DFT results

MoAsP (space group Pca21) ((001)-plane biaxial strain: +2%) was studied in LDA, where its average DOS within approximately ±0.4 eV of the Fermi level equals 0.278 states/eV per atom. Within LAK, Sn2Ni2Pd7Sb (space group P-3m1) (at 12 GPa) is found to have an average DOS within approximately ±0.4 eV of the Fermi level of 0.436 states/eV per atom. Within MGGAC, TiWZr2Te8 (space group C2/m) ((100)-plane biaxial strain: -1.5%) is found to have an average DOS within approximately ±0.4 eV of the Fermi level of 0.498 states/eV per atom. In4CuO7 (space group C2/m) (on the lattice of Y4CuO7) was studied in PBEsol, where its average DOS within approximately ±0.4 eV of the Fermi level equals 0.074 states/eV per atom.